Calculated properties

rev-vdW-DF2 predicts that AlAsSe3 (Cmc2_1) has a D_calc of 4.94 g/cm³ and an energy relative to competing phases of 19 meV atom⁻¹. r2SCAN meta-GGA gives Y3Ga5O12 (Ia-3d) a shear modulus of 90 GPa and a Young modulus of 230 GPa. Experiment gives it a shear modulus of 92 GPa (garnet, single crystal, average from measured elastic constants, Brillouin scattering) and a Young's modulus of 235 GPa (garnet, single crystal, average from measured elastic constants, Brillouin scattering). the RPA on the bulk modulus (on PBEsol's orbitals) predicts that Na4BaAs2 (R-3m) has a random phase approximation (RPA) bulk modulus B of 28.6 GPa. r2SCAN meta-GGA predicts that Na4(O2)3 (R3c) (no spin) has a volume of 11.7 Å³ per atom. r2SCAN meta-GGA gives a (010)-oriented surface of MgSiAsP (Cc) an ionization potential (IP) of 5.60 eV. r2SCAN meta-GGA gives the (210) surface of Ni7O8 (Fm-3m) (remark: may be polar) a surface formation energy of 1.69 J m⁻². r2SCAN meta-GGA gives ZrZn2Sn (P4/mmm) a D_calc of 7.80 g/cm³, an energy relative to competing phases of -5 meV atom⁻¹, a crystal binding energy relative to isolated atoms of 3.32 eV per atom and an electronic density of states at the Fermi level N(EF) of 0.26 per eV per atom. r2SCAN meta-GGA gives NaSbTeO6 (Imma) a shear modulus of 89 GPa and a Young modulus of 217 GPa. r2SCAN meta-GGA gives pyrochlore Y2Ti2O7 a calculated energy gap of 3.28 eV. r2SCAN meta-GGA predicts that a (001)-oriented surface of Na3PdIn3O8 (C2/m) has an ionization potential (IP) of 2.60 eV. r2SCAN meta-GGA predicts that NiB (Cmcm) has a shear modulus of 121 GPa and a Young modulus of 318 GPa. r2SCAN meta-GGA gives K2BaF4 (I4_1/amd) a B0 of 45 GPa. r2SCAN meta-GGA predicts that ordered Sr0.25Ca0.75O (Pm-3m) has a D_calc of 3.84 g/cm³, an energy relative to competing phases of 45 meV atom⁻¹ and a crystal binding energy relative to isolated atoms of 5.54 eV per atom. r2SCAN, quasi-harmonic to first order predicts that ZnCN2 (I-42d) has a thermal expansion coefficient along the c axis at 300 K calculated with r2SCAN of -5.6 ppm/°C. diffusion Monte Carlo on cohesion (with LDA's fixed nodes) predicts that C12TeF10 (P2_1) has an E_coh (DMC) of 5.14 eV per atom. r2SCAN meta-GGA predicts that AgZn2AlO4 (I-42m) has a shear modulus of 33 GPa and a Young modulus of 92 GPa.